Simulation summary

* AbBcA BaCcB-stacked bilayer In2S3 (α-In2Se3 structure) with the tetrahedral sides facing outward, +4% in-plane biaxial strain, sites labeled bottom to top, uppercase for anions and lowercase for cations: LDA (remark: not checked against measurements) E_v vs. top-surface vacuum level -5.398 eV, conduction band minimum relative to the top vacuum level -5.054 eV
* monolayer SnSSe on monolayer ZrS2, S-Sn-Se from the bottom, in AbC AbC stacking, site order bottom to top, uppercase = anion, coherently strained layers: rev-vdW-DF2 (remark: not checked against measurements) E_v vs. top-surface vacuum level -6.016 eV, conduction band minimum relative to the top vacuum level -5.329 eV
* AP-stacked CdI2-type ZnBr2-on-ZrSe2 bilayer in the AbC BaC registry, site order bottom to top, uppercase = anion, coherently strained layers: rev-vdW-DF2 (remark: not checked against measurements) E_v vs. top-surface vacuum level -5.660 eV, conduction band minimum relative to the top vacuum level -5.292 eV
* α-In2Se3-type monolayer of AlGaS2Se with S-Al-Se-Ga-S stacking from the bottom, reversed state with the fourfold cation uppermost, in-plane lattice held at the polar value, polar state having the fourfold cation beneath: HSE06 on r2SCAN+rVV10 geometries (remark: not checked against measurements) VBM vs. upper vacuum level (at 0.12 of Γ→M) -5.428 eV, CBM at Γ vs. vacuum (top surface) -3.274 eV
* Ga2SSe bilayer of GaSe-type layers in AbbA BaaB stacking, the lower layer Se-Ga-Ga-S and the upper S-Ga-Ga-Se from the bottom, stacking order: bottom → top, anions: uppercase: HSE06 on r2SCAN+rVV10 geometries (remark: not checked against measurements) VBM relative to the vacuum level above (at 0.14 of the way from Γ to K) -6.154 eV, layer 1 character of the valence-band maximum (bottom layer = 1) 50 %, layer 2 character of the valence-band maximum (bottom layer = 1) 50 %, vacuum-aligned CBM at M (top-side vacuum reference) -3.451 eV, layer-projected weight of the conduction band minimum (CBM) on layer 1 from the bottom 50 %, layer-projected weight of the conduction band minimum (CBM) on layer 2 from the bottom 50 %
* a bilayer of ZrSSe (S-Zr-Se from the bottom) on ZrSe2 in AbC BaC stacking, sites lettered from the bottom, anions in capitals, strained to a common lattice: rev-vdW-DF2 (remark: not checked against measurements) E_v vs. top-surface vacuum level -5.764 eV, conduction band minimum relative to the top vacuum level -5.451 eV
* single-layer GeTe with the SnS-type structure, relaxed from a polar initial structure: HSE06 on r2SCAN+rVV10 geometries (remark: not checked against measurements) E_V − E_vac(top) at 0.75 along Γ→X -4.360 eV, E_CBM(0.80 Γ→Y) − E_vac (top side) -3.178 eV
* monolayer PtSSe on monolayer PtS2, Se-Pt-S from the bottom, in AbC AbC stacking, site order bottom to top, uppercase = anion, coherently strained layers: HSE06 on r2SCAN+rVV10 geometries (remark: not checked against measurements) VBM relative to the vacuum level above (at 0.23 of the way from Γ to K) -6.769 eV, layer 1 character of the valence-band maximum (bottom layer = 1) 36 %, layer 2 character of the valence-band maximum (bottom layer = 1) 64 %, CBM energy vs. the upper vacuum level (at 0.50 of Γ→M) -5.132 eV, layer-projected weight of the conduction band minimum (CBM) on layer 1 from the bottom 78 %, layer-projected weight of the conduction band minimum (CBM) on layer 2 from the bottom 22 %
* a bilayer of BiTeBr (Br-Bi-Te from the bottom) on BiTeBr (Te-Bi-Br from the bottom) in AbC AcB stacking, sites lettered from the bottom, anions in capitals: r2SCAN+rVV10 (remark: not checked against measurements) VBM relative to the vacuum level above (at 0.20 of the way from Γ to K) -5.945 eV, layer 1 character of the valence-band maximum (bottom layer = 1) 42 %, layer 2 character of the valence-band maximum (bottom layer = 1) 58 %, CBM at Γ vs. vacuum (top surface) -4.098 eV, layer-projected weight of the conduction band minimum (CBM) on layer 1 from the bottom 55 %, layer-projected weight of the conduction band minimum (CBM) on layer 2 from the bottom 45 %
* a bilayer of H-WSTe (S-W-Te from the bottom) on H-WSTe (Te-W-S from the bottom) in AbA BcB stacking, sites lettered from the bottom, anions in capitals: LDA (remark: not checked against measurements) E_v vs. top-surface vacuum level -3.744 eV, conduction band minimum relative to the top vacuum level -3.468 eV
* a parallel bilayer of CdI2-type ZnBr2 on PtSe2 in AbC AbC stacking, sites lettered from the bottom, anions in capitals, strained to a common lattice: HSE06 on r2SCAN+rVV10 geometries (remark: not checked against measurements) VBM at Γ relative to the vacuum level above -5.950 eV, layer 1 character of the valence-band maximum (bottom layer = 1) 100 %, layer 2 character of the valence-band maximum (bottom layer = 1) 0.00 %, CBM energy vs. the upper vacuum level (at 0.44 of Γ→M) -3.991 eV, layer-projected weight of the conduction band minimum (CBM) on layer 1 from the bottom 98 %, layer-projected weight of the conduction band minimum (CBM) on layer 2 from the bottom 2 %
* single layer Sn2SeTe of SnS type (upper: Sn and Se, lower: Sn and Te), relaxed from a polar initial structure: HSE06 on r2SCAN+rVV10 geometries (remark: not checked against measurements) E_V − E_vac(top) at 0.82 along Γ→X -4.377 eV, E_CBM(0.84 Γ→Y) − E_vac (top side) -3.170 eV
* 6-layer stack of MoS2 in AbA CaC AbA CaC AbA BcB stacking, stacking order: bottom → top, anions: uppercase: LDA (remark: not checked against measurements) E_v vs. top-surface vacuum level -5.511 eV, conduction band minimum relative to the top vacuum level -4.734 eV
* AbC BcA-stacked parallel MgBr2 bilayer, stacking order: bottom → top, anions: uppercase: rev-vdW-DF2 with spin-orbit coupling (remark: not checked against measurements) VBM at Γ relative to the vacuum level above -7.305 eV, layer 1 character of the valence-band maximum (bottom layer = 1) 50 %, layer 2 character of the valence-band maximum (bottom layer = 1) 50 %, CBM at Γ vs. vacuum (top surface) -2.942 eV, layer-projected weight of the conduction band minimum (CBM) on layer 1 from the bottom 50 %, layer-projected weight of the conduction band minimum (CBM) on layer 2 from the bottom 50 %
* 5-layer stack of InSe in AbbA BccB CaaC AbbA CaaC stacking, stacking order: bottom → top, anions: uppercase: rev-vdW-DF2 with spin-orbit coupling (remark: not checked against measurements) VBM relative to the vacuum level above (at 0.12 of the way from Γ to K) -5.558 eV, layer 1 character of the valence-band maximum (bottom layer = 1) 11 %, layer 2 character of the valence-band maximum (bottom layer = 1) 24 %, layer 3 character of the valence-band maximum (bottom layer = 1) 30 %, layer 4 character of the valence-band maximum (bottom layer = 1) 24 %, layer 5 character of the valence-band maximum (bottom layer = 1) 12 %
* SnS-type monolayer of SnGeTe2 (Ge and Te above, Sn and Te below), relaxed from a polar initial structure: r2SCAN (remark: not checked against measurements; another form is lower than the polar one) E_v vs. top-surface vacuum level -4.562 eV, conduction band minimum relative to the top vacuum level -3.494 eV
* single ZrS2 sheet placed on a single polar sheet of CuInP2Se6, (√3×√3)R30° on (1×1), polar layer strained to fit, with ZrS2 on its Cu-bearing face and its dipole pointing toward that face: r2SCAN+rVV10 (remark: not checked against measurements) E_VBM referred to the vacuum level above, at Γ after zone folding into the supercell BZ -5.695 eV, layer 1 character of the valence-band maximum (bottom layer = 1) 100 %, layer 2 character of the valence-band maximum (bottom layer = 1) 0.00 %, CBM energy w.r.t. the top-side vacuum level, at M of the supercell BZ -5.290 eV, layer-projected weight of the conduction band minimum (CBM) on layer 1 from the bottom 2 %, layer-projected weight of the conduction band minimum (CBM) on layer 2 from the bottom 98 %
* bilayer of ZrSSe (Se-Zr-S from the bottom) on ZrS2 in AbC AcB stacking, site order bottom to top, uppercase = anion, coherently strained layers: rev-vdW-DF2 with spin-orbit coupling (remark: not checked against measurements) VBM at Γ relative to the vacuum level above -5.813 eV, layer 1 character of the valence-band maximum (bottom layer = 1) 0.00 %, layer 2 character of the valence-band maximum (bottom layer = 1) 100 %, vacuum-aligned CBM at M (top-side vacuum reference) -5.377 eV, layer-projected weight of the conduction band minimum (CBM) on layer 1 from the bottom 95 %, layer-projected weight of the conduction band minimum (CBM) on layer 2 from the bottom 5 %